Within RPBE at r2SCAN's lattice, N replacing O complexed with H at an interstitial site (N_O–H_i) in baddeleyite (ZrO2) (charge 0, at a 3-fold site of O, C1 symmetry, local vibrational mode: the highest of 2, mainly a stretch of N-H) is found to have a harmonic vibrational frequency of 3338 cm⁻¹.